First-principles data

When Cl substituting for Al at the Σ5 (210)[001] symmetric tilt grain boundary in L12 Al3Sc (substituting on the most compressed Al site, one solute atom per 1.12 nm²) is calculated with r2SCAN (remark: not checked against measurements), the E_seg vs. substitutional solute in bulk Al3Sc (E_seg < 0: segregation favored) is -0.16 eV.